Simulation summary

formula & space group & case & theory & remark & highest-frequency Γ mode without LO–TO splitting [cm⁻¹] \\
\hline
NbPtS$_2$Se$_2$ & #164 & - & HSE06+D3(BJ) & without LO-TO splitting & 397 \\
InSn3C3N & Pm & - & HSE & without LO-TO splitting & 679 \\
CsAg$_2$Cl$_3$ & #71 & - & GGA-PBEsol & without LO-TO splitting & 233 \\
Nb$_5$Pd & #65 & +2% biaxial strain in the (010) plane & PET-OMat-S (machine-learned potential) & without LO-TO splitting & 223 \\